CdHgIn₈Sb₈Se₂ [Cm] by PET-OMat-S (machine-learned potential) (remark: doubtful) → E_mix (ref. CdIn₄Sb₄Se and HgIn₄Sb₄Se, both R3m) -1.156 meV/atom